Simulation summary

[HSE06] C in Fd-3m, Be–Be defect pair (Be_C–Be_C), charge +1, spin 1/2, about Cs symmetry, nucleus: C with 3 C at 1.51 to 1.52 Å and 1 Be at 1.80 Å, with the most spin: principal ¹³C hyperfine value (smallest in size) = 54.2 MHz, principal ¹³C hyperfine value (middle in size) = 55.2 MHz, principal ¹³C hyperfine value (largest in size) = 166 MHz, core-polarization part of the isotropic ¹³C hyperfine coupling = -41.7 MHz